Calculated properties

1. MgZn7S7Se in P3m1, N substituting for S (site 6 of 7), 1 in 21: PBEsol (remark: doubtful) net μ_spin per cell 0.228 μ_B, maximum local spin moment 0.045 μ_B
2. full-Heusler SnCo2Mn, Pt_Co, 1 in 16: PBEsol (remark: doubtful) net μ_spin per cell 41.06 μ_B
3. Mn2Fe5Ni7 in P4/mmm, Ag substituting for Ni (site 2 of 4), 14.3% Ag: TM (remark: doubtful) net μ_spin per cell 23.1 μ_B
4. monoclinic HfS3 in P21/m, Ru_S (site 2 of 3), 16.7% Ru: rev-vdW-DF2 (remark: doubtful: the cells may differ in a second way, such as a distortion that only some of them made, so their differences needn't come from the stated change) net μ_spin per cell 0.066 μ_B, maximum local spin moment 0.046 μ_B
5. orthorhombic Al6P2As3Sb in Pmm2, V_Al⁰ (site 2 of 6), 24-atom cell: HSE06 (remark: doubtful) net μ_spin per cell 0.250 μ_B, maximum local spin moment 0.176 μ_B
6. orthorhombic AlAgO2 in Pna21, Co_Al, 1 in 8: optB86b-vdW+U net μ_spin per cell 4 μ_B, maximum local spin moment 3.006 μ_B
7. wolframite-type MoMgO4, Zr_Mg, 1 in 4: PBEsol net μ_spin per cell 1.998 μ_B, maximum local spin moment 0.456 μ_B
8. triclinic NiTeO2 in P1, V_O⁰ (site 7 of 8), 32-atom cell: r2SCAN net μ_spin per cell 0.000 μ_B, maximum local spin moment 1.411 μ_B
9. Cu2InAlO4 in C2/m, neutral In vacancy, 32-atom cell: r²SCAN+rVV10 net μ_spin per cell 3 μ_B, maximum local spin moment 0.347 μ_B
10. ZnSbI in Cmcm, neutral I-on-Zn antisite, 30-atom cell: LDA (remark: doubtful) net μ_spin per cell 0.000 μ_B, maximum local spin moment 0.000 μ_B
11. orthorhombic V2Zn3O8 in Cmce, Co_Zn (site 1 of 2), 1 in 6: LDA net μ_spin per cell 3.001 μ_B, maximum local spin moment 2.477 μ_B
12. M-type TaGdO4, Eu_Gd, 1 in 4: HLE17 net μ_spin per cell 27 μ_B, maximum local spin moment 6.662 μ_B
13. tetragonal In3PAsSb in P-4m2, In_As⁰, 24-atom cell: r2SCAN (remark: doubtful) net μ_spin per cell 0.297 μ_B, maximum local spin moment 0.046 μ_B
14. trigonal VSr3Si2O8 in P-3m1, Vac_Sr⁰ (23-fold site), 42-atom cell: PBEsol net μ_spin per cell 7 μ_B
15. orthorhombic CdSSeZn in Pmm2, orthorhombic, B-on-Zn substitution (site 2 of 3), 1 in 6: r2SCAN (remark: doubtful: the moment doesn't fit the electron count, so bands are partly filled on this k-mesh) net μ_spin per cell 0.526 μ_B, maximum local spin moment 0.121 μ_B
16. zincblende ZnTe, Re_Zn, 1 in 16: PBEsol net μ_spin per cell 1 μ_B, maximum local spin moment 0.493 μ_B
17. tetragonal HgSe in P42/mnm, Cu_Hg, 1 in 16: PBEsol (remark: doubtful) net μ_spin per cell 0.354 μ_B, maximum local spin moment 0.074 μ_B
18. KFeO2 in I-42d, Rb substituting for K, 1 in 8: PBEsol net μ_spin per cell 0.000 μ_B, maximum local spin moment 3.235 μ_B
19. tetragonal BeMgSi2P4 in I-4, In_Si (site 1 of 2), 1 in 10: PBEsol+D3 (remark: doubtful: the moment doesn't fit the electron count, so bands are partly filled on this k-mesh) net μ_spin per cell 0.590 μ_B, maximum local spin moment 0.028 μ_B
20. rhombohedral CuK4RbSb2 in R-3m, V_Rb⁰, 32-atom cell: PBEsol net μ_spin per cell 0.925 μ_B, maximum local spin moment 0.032 μ_B
21. Ba2ZnWO6 in Fm-3m, Ta substituting for W, 1 in 4: r2SCAN (remark: doubtful) net μ_spin per cell 1 μ_B
22. pyrite-type SiN2, Ru_Si, 1 in 16: PBEsol net μ_spin per cell 2 μ_B, maximum local spin moment 0.958 μ_B
23. calcite-type FeBO3 in R-3c, Mn_Fe, 1 in 8: PBEsol net μ_spin per cell 1.005 μ_B, maximum local spin moment 3.821 μ_B
24. orthorhombic CrAsSe in Pca21, Cr_Se⁰, 24-atom cell: LDA (remark: doubtful) net μ_spin per cell 20.06 μ_B, maximum local spin moment 3.522 μ_B
25. AgAlTe2 in I-42d, Rh substituting for Al, 1 in 8: N12 net μ_spin per cell 2.001 μ_B, maximum local spin moment 0.829 μ_B
26. NaC4N3 in P-1, B substituting for C (site 2 of 4), 12.5% B: r2SCAN (remark: doubtful: the run may have ended in a false, metastable or unconverged electronic or spin state) net μ_spin per cell 0.333 μ_B, maximum local spin moment 0.054 μ_B
27. monoclinic Zn2CdS2Se in Cm, Ag_Cd (next to 4 S), 1 in 6: r²SCAN+rVV10 (remark: doubtful) net μ_spin per cell 0.247 μ_B, maximum local spin moment 0.028 μ_B
28. trigonal Zn2Au2Ba3As4 in P-3m1, V_As⁰ (3-fold site), 33-atom cell: PBEsol0 net μ_spin per cell 1 μ_B, maximum local spin moment 0.068 μ_B
29. Hf3PtS8 in C2/m, As substituting for S (site 3 of 4), 1 in 24: r2SCAN net μ_spin per cell 1 μ_B, maximum local spin moment 0.312 μ_B
30. CsHg2InSe4 in I222, As substituting for Se, 1 in 16: r²SCAN+D4 net μ_spin per cell 1 μ_B, maximum local spin moment 0.475 μ_B
31. monoclinic Lu2Si2O7 in C2/m, Hf_Lu, 1 in 6: PBEsol net μ_spin per cell 0.926 μ_B
32. rhombohedral Y4Ba3O9 in R3, Pb_Y (site 2 of 4), 1 in 8: HSE06 (remark: doubtful) net μ_spin per cell 1 μ_B